Calculated properties

- ZnTcF6 (R-3): r2SCAN bulk elastic modulus 29 GPa
- Fe2SeS3 (P21): r2SCAN+rVV10 heat of formation -0.48 eV/atom